Computed values

the gas-phase dissociative electron attachment e⁻ + MgCl(OtBu) → Mg(OtBu) + Cl⁻ was studied in r2SCAN-D4//ωB97X-D3(BJ) (remark: not checked against measurements), where its thermochemical threshold energy at 0 K equals 1.15 eV.
An In atom (bonded to 6 O; to 5 O without the defect; 3.42 Å from the defect) at interstitial H (charge -1; as H on metal; nearest metals In at 1.7 Å, In at 2.0 Å, In at 3.0 Å, In at 3.1 Å and In at 3.1 Å) in non-crystalline In₂O₃ was studied in r2SCAN (remark: such values missed their lab check, which had only other elements; a learned potential made the glass; usually not the lowest form at this charge; includes a lasting rearrangement of the glass), where its quadrupole coupling C_Q of ¹¹⁵In equals 215 MHz and its field-gradient asymmetry η equals 0.63.
An O atom (bonded to 2 Ga and 1 Zn at 1.89 to 2.03 Å) in In-Ga-Zn oxide (amorphous, 1:1:2 metal atomic ratio) (quenched sample no. 5, free of defects) was studied in r2SCAN with semicore states (remark: such values missed their lab check; a learned potential made the glass), where its quadrupole coupling C_Q of ¹⁷O equals 4.85 MHz.
adsorbed H₂S on the clean p(2×2)-reconstructed Si₀.₅Ge₀.₅(100) surface with buckled dimers (adsorbed as the whole molecule, 0.82 per square nanometre) was studied in rev-vdW-DF2//r2SCAN+rVV10 (remark: the same calculation in r2SCAN+rVV10 missed its lab check; one random arrangement of the alloy; at best metastable, as a reacted form is lower in r2SCAN+rVV10), where its adsorption energy (negative if bound) equals -0.84 eV.
Within PBE0-D3(BJ), gaseous RuOF (remark: a ground state's spin is unsure) is found to have an energy of the quartet relative to the doublet of 9.2 kJ/mol.
Within PBEsol on r2SCAN geometries, amorphous SiO₂ with one added Y atom (lowest-energy site per supercell, averaged over supercells) (remark: not checked against measurements; a learned potential made the glass) is found to have a transition level above valence band (+3/+1) of 1.85 eV and a transition level above valence band (+1/0) of 4.43 eV.
Within ωB97M-V/SMD//B3LYP-D4, the second intermediate in the aqueous cleavage of the Si-Ge bond of Si(OSiH3)3-GeH3 (a cluster model of SiGe under its native oxide) by HF2⁻ (3 further explicit waters, etchant at 1 mol/L, associative path; at this point: with the bond broken and a new group on the center) is found to have an intrinsic atomic orbital charge on the central Si of 2.00 e, an intrinsic atomic orbital charge on the leaving Ge of -0.39 e and a Si-F Wiberg bond order (new bond) of 0.63.
Within RPBE//rev-vdW-DF2, *SiBr₂CH₃ → *SiBrCH₃ + *Br on NbSi₂(101̄2) (Si-terminated) (remark: not checked against measurements) is found to have a reaction energy (each species adsorbed separately) of -0.44 eV.
Within LDA, rutile TiO2 with 2 Al for Ti and 1 O vacancy in 16 formula units (lowest arrangement found, (101) film clamped to the lattice of RuO2, space group P1, the ideal rutile cell's axes, single domain at 0 K and fixed strain) (remark: the same calculation in r2SCAN+rVV10 missed its lab check; the rutile cell can't hold a distortion that may lower it; functionals disagree over twofold along one direction; for one orientation of the dopants; the cell is polar, so this may be a frozen ferroelectric's response; undoped rutile TiO2 comes out much too soft) is found to have a mean static permittivity of 138, a static permittivity normal to the film of 231, a static permittivity along a of 74.9, a static permittivity along b of 63.7 and a static permittivity along c of 277.
the reaction N2* → 2 N* on Si/Ti-terminated C54-TiSi2(131) (axes a < b < c) was studied in harmonic transition-state theory on optB88-vdW//rev-vdW-DF2 (remark: the same calculation in rev-vdW-DF2 missed its lab check on barriers), where its log10 of the forward rate constant in s⁻¹ (200 °C) equals 6.5, its log10 of the forward rate constant in s⁻¹ (300 °C) equals 7.6, its log10 of the forward rate constant in s⁻¹ (400 °C) equals 8.4, its log10 of the backward rate constant in s⁻¹ (300 °C, per site at unit coverages) equals -14.1 and its log10 of the reaction probability per collision from the gas (300 °C) equals -1.8.
The reaction O-HfCl3* + H2O → O-HfCl2(OH)* + HCl (co-reactant's ligand exchange; following O-H* + HfCl4 → O-HfCl3* + HCl; the grafted Hf is bonded to one O and one OH of the surface) on α-cristobalite SiO₂(101) with 4.9 single Si-OH groups per nm² (cell cross-section 1.63 nm² parallel to the surface) was studied in r2SCAN+rVV10, where its zero-point correction to the activation barrier (from the adsorbed state) equals -0.14 eV, its zero-point correction to the transition-state energy (relative to the separated reactants) equals -0.03 eV, its zero-point correction to the adsorption energy before reaction equals 0.11 eV and its zero-point correction to the reaction energy (from the separated reactants to the separated products) equals -0.08 eV.
Within r2SCAN, an O atom (bonded to 4 In; 3.76 Å from the defect) at an O vacancy holding one H (charge -1; as H on metal; the missing O was bonded to 3 In; nearest metals In at 1.8 Å, In at 2.0 Å, In at 2.5 Å, Zn at 2.6 Å and In at 3.6 Å) in amorphous In-Ga-Zn oxide (In:Ga:Zn = 3:1:1) (remark: such values missed their lab check; a learned potential made the glass; metals trap two of the electrons, and in HSE06 such forms are almost never as stable as charge +1; the sign means little, as η is near 1) is found to have a quadrupole coupling C_Q of ¹⁷O of -2.97 MHz and a field-gradient asymmetry η of 0.95.